Computed values

r²SCAN predicts that Nb4ZnB in P4/mcc has a compression modulus of 187 GPa.
r²SCAN gives Ta3Ru2Rh in P4/mmm an imaginary part of the interband dielectric function at 0.5 eV of 51, an imaginary part of the interband dielectric function at 0.75 eV of 102, an imaginary part of the interband dielectric function at 1 eV of 42, an imaginary part of the interband dielectric function at 1.25 eV of 22, an imaginary part of the interband dielectric function at 1.5 eV of 20 and an imaginary part of the interband dielectric function at 2 eV of 25.
r²SCAN+rVV10 predicts that C14H18Cl2N2O2Pd in P2_1/c has a distance to the convex hull of 201 meV atom⁻¹, an atomization energy per atom of 4.65 eV/atom and a mass per unit volume of 1.86 g/cc.
r²SCAN+U predicts that Tl2NiPu3O12 in P-1 has a distance to the convex hull of 212 meV atom⁻¹ and a mass per unit volume of 7.54 g/cc.
r²SCAN gives La2PdSi in P2_1/m a Pd–Si nearest-neighbor distance of 2.69 Å and a La–Pd nearest-neighbor distance of 3.07 Å.
r²SCAN predicts that BaIr4Sn6 in I-42m has a color coordinate L* of 76, a redness (a*) of -1, a CIELAB b* of 0.00 and a chroma in the CIE L*a*b* colour space of 1.
r²SCAN+rVV10 gives C10H10O4 in P-1 a H–O nearest-neighbor distance of 1.01 Å, a C–H nearest-neighbor distance of 1.08 Å, a C–O nearest-neighbor distance of 1.21 Å and a minimum C–C interatomic distance of 1.38 Å.
r²SCAN gives Ca3Rh4Ge4 in I-43m a Rh–Ge nearest-neighbor distance of 2.35 Å and a Ca–Ge nearest-neighbor distance of 3.10 Å.